[GFN1-xTB (tight binding)] C (carbon) [#166], +2.4% shear strain between [1-100] and [0001]: E_strain = -0.023 meV atom⁻¹, stress in shear = -0.017 GPa
[HSE] A15 AlV3, -0.75% uniaxial strain along [110] (remark: doubtful): E_strain = -5.930 meV atom⁻¹, uniaxial tensile stress (negative in compression) = -0.200 GPa
[PET-OMAD-S (machine-learned potential)] γ-NOTa, -2.4% biaxial strain in the (100) plane: E_strain = 16.48 meV atom⁻¹, mean biaxial stress (tension positive) = -8.174 GPa
[r2SCAN+D4+SOC] Cd3HgSTe3 [#156], -1.5% uniaxial strain along [11-20]: E_strain = 0.893 meV atom⁻¹, uniaxial tensile stress (negative in compression) = -0.592 GPa
[Tersoff (force field)] 33R-SiC [R3m], +1% biaxial strain in the (11-20) plane: E_strain = 3.411 meV atom⁻¹, mean biaxial stress (tension positive) = 5.491 GPa
[DFT-LDA] As2CuGa3Te2 [#115], +0.5% biaxial strain in the (110) plane: E_strain = 0.326 meV atom⁻¹, mean biaxial stress (tension positive) = 0.444 GPa
[WC] rock-salt strontium oxide [#225], +1.2% biaxial strain in the (110) plane: E_strain = 2.652 meV atom⁻¹, mean biaxial stress (tension positive) = 2.221 GPa
[PET-OMAD-S (machine-learned potential)] wurtzite cadmium sulfide, +2% uniaxial strain along [11-20]: E_strain = 1.471 meV atom⁻¹, uniaxial tensile stress (negative in compression) = 0.961 GPa
[rVV10] CaClI [#12], -3% uniaxial strain along [001]: E_strain = 2.993 meV atom⁻¹, uniaxial tensile stress (negative in compression) = -0.932 GPa
[r²SCAN] chalcopyrite silver indium telluride, +2.25% uniaxial strain along [110]: E_strain = 2.054 meV atom⁻¹, uniaxial tensile stress (negative in compression) = 0.857 GPa
[MEAM (force field)] Fe-Co-Ni compound FeCoNi2 [#123], -1% biaxial strain in the (001) plane: E_strain = 2.140 meV atom⁻¹, mean biaxial stress (tension positive) = -3.080 GPa
[GGA-PBEsol] Mg2Cd3S5 (magnesium cadmium sulfide) [#166], -2% biaxial strain in the (10-10) plane: E_strain = 7.380 meV atom⁻¹, mean biaxial stress (tension positive) = -3.224 GPa
[PBEsol+D3] CsKPbF6 (cesium potassium lead fluoride) [#156], -2% biaxial strain in the (0001) plane: E_strain = 2.489 meV atom⁻¹, mean biaxial stress (tension positive) = -1.013 GPa
[SevenNet-0 (machine-learned potential)] Hf-Ni-Bi compound HfNiBi [#216], +1.5% biaxial strain in the (110) plane: E_strain = 2.642 meV atom⁻¹, mean biaxial stress (tension positive) = 1.369 GPa
[r²SCAN] W2IrNi [Pmm2], +3% uniaxial strain along [100] (remark: doubtful): E_strain = 17.35 meV atom⁻¹
[SevenNet-l3i5 (machine-learned potential)] Ba2Sn3O8 [C2/m], +1.5% biaxial strain in the (001) plane, other dimensions held: E_strain = 4.570 meV atom⁻¹, mean biaxial stress (tension positive) = 2.801 GPa
[GGA-PBEsol] alpha-PbO2-type GeO2 [Pbcn], +3% shear strain between [010] and [100]: E_strain = 4.221 meV atom⁻¹, stress in shear = 4.872 GPa
[r²SCAN] CdSSeZn [#25], +1.2% biaxial strain in the (001) plane: E_strain = 1.298 meV atom⁻¹, mean biaxial stress (tension positive) = 0.781 GPa
[SevenNet-0 (machine-learned potential)] TiGaSi (titanium gallium silicide) [#63], -1.2% biaxial strain in the (001) plane: E_strain = 1.622 meV atom⁻¹, mean biaxial stress (tension positive) = -1.464 GPa
[PET-MAD-S 1.6 (machine-learned potential)] Al2Se3 [Cc], -2% biaxial strain in the (001) plane: E_strain = 5.071 meV atom⁻¹, mean biaxial stress (tension positive) = -1.690 GPa
[r²SCAN] Cd4SSeTe2 [#111], +2.25% shear strain between [001] and [100]: E_strain = 0.989 meV atom⁻¹, stress in shear = 0.455 GPa
[r2SCAN+D3(BJ)] In5Ga2Sb3As4 [R3m], -1.2% uniaxial strain along [0001]: E_strain = 1.242 meV atom⁻¹, uniaxial tensile stress (negative in compression) = -1.135 GPa
[CHGNet 0.3.0 (machine-learned potential)] InGaAl2N4 (indium gallium aluminum nitride) [#82], +3% biaxial strain in the (001) plane: E_strain = 9.160 meV atom⁻¹, mean biaxial stress (tension positive) = 3.669 GPa
[r²SCAN] AlN (aluminum nitride), +1.5% shear strain between [0001] and [1-100]: E_strain = 0.902 meV atom⁻¹, stress in shear = 1.859 GPa
[r²SCAN] CsRb2Ir3S6 (cesium rubidium iridium sulfide) [#8], -1% biaxial strain in the (001) plane: E_strain = 2.604 meV atom⁻¹, mean biaxial stress (tension positive) = -1.942 GPa
[Stillinger-Weber (force field)] CdHg4Se3Te2 [#44], +0.8% biaxial strain in the (001) plane: E_strain = 0.706 meV atom⁻¹, mean biaxial stress (tension positive) = 0.463 GPa
[GGA-PBEsol] Be4CdTe5 [I-4m2], +1.6% uniaxial strain along [001]: E_strain = 1.267 meV atom⁻¹, uniaxial tensile stress (negative in compression) = 1.065 GPa
[GGA-PBEsol] Rb2LiIrBr6 (rubidium lithium iridium bromide) [#164], +2.4% biaxial strain in the (11-20) plane, other dimensions held: E_strain = 2.635 meV atom⁻¹, mean biaxial stress (tension positive) = 0.553 GPa
[r²SCAN] CsY2TlSe4 [P-6m2], -1% uniaxial strain along [0001]: E_strain = 0.614 meV atom⁻¹, uniaxial tensile stress (negative in compression) = -0.635 GPa
[GGA-PBEsol] LaAuGa6 [P4/mmm], -2% biaxial strain in the (100) plane (remark: doubtful): E_strain = 6.713 meV atom⁻¹
[EAM (force field)] Ta-Al-Co compound Ta2AlCo5 [#21], +2.4% uniaxial strain along [100]: E_strain = 4.506 meV atom⁻¹, uniaxial tensile stress (negative in compression) = 4.460 GPa
[r²SCAN] n = 3 Ruddlesden–Popper O10Sr4Ti3, -1% biaxial strain in the (001) plane: E_strain = 2.723 meV atom⁻¹, mean biaxial stress (tension positive) = -3.531 GPa